Simulation summary

orthorhombic lanthanum monosilicide (LaSi) (Cmcm), (100) face, 11.5 Å thin film by DFT-PBE => γ_surf 1.24 J/m^2
TaNi3 (Pmmn), (100) surface, 6.4 Å film by optB88-vdW (remark: doubtful: it includes the strain energy of another functional's geometry) => γ_surf 2.45 J/m^2
(010)-oriented orthorhombic GeSi3O8 surface (Cmmm), 9.1 Å thin film by rigid-ion Morse (force field) => γ_surf 1.95 J/m^2
(11-20)-oriented rhombohedral InBAs2 surface (R3m), 3.8 Å thin film by PET-MAD-S 1.6 (machine-learned potential) => γ_surf 0.22 J/m^2
tetragonal palladium monosilicide (PdSi) (P4/nmm), (001) face, 5.0 Å thin film by PW91 (remark: doubtful: it includes the strain energy of another functional's geometry) => γ_surf 0.93 J/m^2
YSc3InN5 (Imm2), (010) surface, 4.6 Å film by MACE-MPA-0 (machine-learned potential) => γ_surf 0.97 J/m^2
(11-20)-oriented rhombohedral Ti2CN surface (R-3m), 4.5 Å thin film by DFT-PBE => γ_surf 3.28 J/m^2
(10-10)-oriented rhombohedral Ba4HgCdSn2 surface (R-3m), 6.9 Å thin film by DFT-PBE => γ_surf 0.49 J/m^2
Zn2GeO4 (I-42d), (110) surface, 10.1 Å film by DFT-PBE (remark: doubtful: it includes the strain energy of another functional's geometry) => γ_surf 0.85 J/m^2
orthorhombic zirconium germanate (ZrGeO4) (Cmmm), (010) face, 13.4 Å thin film by MACE-MPA-0 (machine-learned potential) => γ_surf 0.87 J/m^2
(100)-oriented orthorhombic Cd5S4Se surface (Imm2), 8.3 Å thin film by Stillinger-Weber (force field) => γ_surf 0.89 J/m^2
(11-20)-oriented trigonal VNbN2 surface (P3m1), 6.2 Å thin film by DFT-PBE => γ_surf 1.35 J/m^2
(010)-oriented monoclinic InGaAl2N4 surface (Cm), 8.1 Å thin film by PET-OMAD-S+D3(BJ) (machine-learned potential) => γ_surf 2.23 J/m^2
CSi2 (P-3m1), (10-10) surface, 8.3 Å film by Tersoff (force field) => γ_surf 1.56 J/m^2
(11-20)-oriented rhombohedral B2NP surface (R3m), 4.3 Å thin film by rVV10 (remark: doubtful: it includes the strain energy of another functional's geometry) => γ_surf 1.07 J/m^2
(10-11)-oriented hexagonal close-packed yttrium surface, 10.9 Å thin film by DFT-PBE (remark: doubtful: it includes the strain energy of another functional's geometry) => γ_surf 1.00 J/m^2
(110)-oriented orthorhombic Pb2SeTe surface (Pmc21), 15.9 Å thin film by MACE-MPA-0 (machine-learned potential) => γ_surf 0.12 J/m^2
(010)-oriented cubic palladium diselenide surface, 6.3 Å thin film by DFT-PBE => γ_surf 0.19 J/m^2
(11-20)-oriented rhombohedral Ga2TeSe surface (R-3m), 4.0 Å thin film by DFT-PBEsol => γ_surf 0.32 J/m^2
(11-20)-oriented hexagonal HfWN2 surface (P-6m2), 7.4 Å thin film by DFT-r2SCAN (remark: doubtful: it includes the strain energy of another functional's geometry) => γ_surf 2.67 J/m^2
(110)-oriented tetragonal MgZnO2 surface (P4/mmm), 17.0 Å thin film by rigid-ion Morse (force field) => γ_surf 1.05 J/m^2
(110)-oriented anatase iridium dioxide surface, 6.8 Å thin film by SevenNet-l3i5 (machine-learned potential) => γ_surf 1.17 J/m^2
FeCo4 (C2/m), (001) surface, 5.3 Å film by DFT-PBEsol => γ_surf 2.95 J/m^2
HgLi3 (Fm-3m), (110) surface, 6.9 Å film by DFT-r2SCAN (remark: doubtful: it includes the strain energy of another functional's geometry) => γ_surf 0.66 J/m^2
LaRhSi3 (I4mm), (100) surface, 6.4 Å film by DFT-PBE (remark: doubtful: it includes the strain energy of another functional's geometry) => γ_surf 1.12 J/m^2
(11-20)-oriented rhombohedral CdZnO2 surface (R3m), 10.1 Å thin film by PBE+D3(BJ) => γ_surf 1.05 J/m^2
(100)-oriented tetragonal CsScF4 surface (I-4m2), 16.2 Å thin film by optB88-vdW (remark: doubtful: it includes the strain energy of another functional's geometry) => γ_surf 0.10 J/m^2
rhombohedral dibarium nitride (Ba2N) (R-3m), (10-11) face, 10.1 Å thin film by DFT-PBEsol => γ_surf 0.29 J/m^2
(001)-oriented monoclinic nickel diphosphide surface, 9.7 Å thin film by SevenNet-l3i5 (machine-learned potential) => γ_surf 1.00 J/m^2
GeSiO4 (P-421m), (100) surface, 4.3 Å film by DFT-PBEsol => γ_surf 1.12 J/m^2
LiMg2Ag (Fm-3m), (110) surface, 4.7 Å film by WC (remark: doubtful: it includes the strain energy of another functional's geometry) => γ_surf 0.82 J/m^2
(100)-oriented monoclinic KAgSb2S4 surface (C2), 6.8 Å thin film by DFT-PBEsol => γ_surf 0.09 J/m^2